Computed values

Ru4VHf5 (P4/mmm) by HSE (remark: not the ground state; doubtful: it includes the strain energy of another functional's geometry) => ΔE_f -0.76 eV atom⁻¹